Simulation summary

Calculations on orthorhombic NaCd₂GaSe₂S₂ (Fmm2) with r2SCAN yield a formation energy of -0.9 eV per atom.